DFT results

We ran DFT-PBEsol on BiAgO<sub>2</sub> [C2/m, #12] and found that its shortest Ag–neighbor distance in the first coordination shell is 2.020 Å and its maximum first-shell Ag–neighbour separation r<sub>max</sub> is 2.041 Å. We ran DFT-r2SCAN on Sn<sub>2</sub>CuAg<sub>5</sub> [Pm, #6] and found that its shortest Ag–neighbor distance in the first coordination shell is 2.825 Å and its maximum first-shell Ag–neighbour separation r<sub>max</sub> is 3.106 Å.